Calculated properties

[MACE-MPA-0 (machine-learned potential)] Ag3Cd2SbO6 (C2/m) (remark: without LO-TO splitting): highest zone-center phonon = 585 cm-1
[PET-OMAD-S (machine-learned potential)] Au2Ag4Sn3 (P-1) (remark: without LO-TO splitting): highest zone-center phonon = 145 cm-1
[GGA-PBEsol] Y2AuCd (#225) (remark: without LO-TO splitting): highest zone-center phonon = 148 cm-1
[r²SCAN] LuSF (#166), strained +2.25% in shear between [0001] and [11-20] (remark: without LO-TO splitting): highest zone-center phonon = 474 cm-1
[HSE] Au4SnSb (P4mm) (remark: without LO-TO splitting): highest zone-center phonon = 156 cm-1
[r²SCAN] Rb2KNbO4 (#121) (remark: without LO-TO splitting): highest zone-center phonon = 810 cm-1
[GGA-PBEsol] Na3Ag3As2 (#166) (remark: without LO-TO splitting): highest zone-center phonon = 261 cm-1
[PET-OMAD-S (machine-learned potential)] Ca4BiS2Cl (I4/mmm) (remark: without LO-TO splitting): highest zone-center phonon = 255 cm-1
[MACE-MPA-0 (machine-learned potential)] Hg4PbSe2Te3 (#160) (remark: without LO-TO splitting): highest zone-center phonon = 139 cm-1
[PET-OMat-S (machine-learned potential)] Al3NiCu2 (#99) (remark: without LO-TO splitting): highest zone-center phonon = 387 cm-1
[r²SCAN] delta-U2Ti (remark: without LO-TO splitting): highest zone-center phonon = 232 cm-1
[PET-OMat-S (machine-learned potential)] Mg4CoPd2Ag (#166) (remark: not the ground state; without LO-TO splitting): highest zone-center phonon = 284 cm-1
[MACE-MPA-0 (machine-learned potential)] GaScO3 (#160) (remark: without LO-TO splitting): highest zone-center phonon = 660 cm-1
[GGA-PBEsol] Hf2Mo (C2/m) (remark: without LO-TO splitting): highest zone-center phonon = 195 cm-1
[GGA-PBEsol] Ti3NbC3 (#63) (remark: without LO-TO splitting): highest zone-center phonon = 678 cm-1
[PET-OMat-S (machine-learned potential)] CoPd2Ni6 (#12) (remark: without LO-TO splitting): highest zone-center phonon = 257 cm-1
[SevenNet-l3i5 (machine-learned potential)] KBa2O6I (R-3) (remark: without LO-TO splitting): highest zone-center phonon = 653 cm-1
[MACE-MPA-0 (machine-learned potential)] C15 ScCo2, fixed UCo2 cell (remark: without LO-TO splitting): highest zone-center phonon = 287 cm-1
[PET-OMat-S (machine-learned potential)] V6Ga2C (#123) (remark: without LO-TO splitting): highest zone-center phonon = 692 cm-1
[rVV10] PdWS2Se2 (C2/m) (remark: without LO-TO splitting): highest zone-center phonon = 331 cm-1
[DFT-LDA] zinc silicon nitride (ZnSiN2) (#187) (remark: without LO-TO splitting): highest zone-center phonon = 754 cm-1
[PET-OMAD-S (machine-learned potential)] Cd4Mg2SeTe5 (Cm) (remark: without LO-TO splitting): highest zone-center phonon = 257 cm-1
[PET-OMAD-S (machine-learned potential)] Cu2In2Se2TeS (#1) (remark: without LO-TO splitting): highest zone-center phonon = 288 cm-1
[PET-MAD-S 1.6 (machine-learned potential)] Hf2Nb2Ge3 (#12) (remark: without LO-TO splitting): highest zone-center phonon = 274 cm-1
[PET-OMat-S (machine-learned potential)] Ca2In3Cu2 (#12) (remark: without LO-TO splitting): highest zone-center phonon = 171 cm-1
[GGA-PBEsol] SrAg6Si2 (#123) (remark: without LO-TO splitting): highest zone-center phonon = 379 cm-1
[GGA-PBEsol] FrAg3S2 (P-3m1) (remark: without LO-TO splitting): highest zone-center phonon = 362 cm-1
[r²SCAN] Al6VCrMn8 (#139) (remark: doubtful; without LO-TO splitting): highest zone-center phonon = 333 cm-1
[SevenNet-l3i5 (machine-learned potential)] CrPt4 (I4/m) (remark: not the ground state; without LO-TO splitting): highest zone-center phonon = 195 cm-1
[LDA+U] Ag2UO4 (Cmmm) (remark: without LO-TO splitting): highest zone-center phonon = 608 cm-1
[PET-OMat-S (machine-learned potential)] YZn2Sn2 (#129) (remark: doubtful: it relaxed to a cell whose proportions differ from the given one's by over 8%; without LO-TO splitting): highest zone-center phonon = 227 cm-1
[PET-OMat-S (machine-learned potential)] Sc5P4S (I4/mmm) (remark: without LO-TO splitting): highest zone-center phonon = 319 cm-1